Simulation summary

CsLuS₂(11-20) slab (space group P6₃/mmc), film thickness 9.9 Å by PBEsol → electron affinity 1.88 eV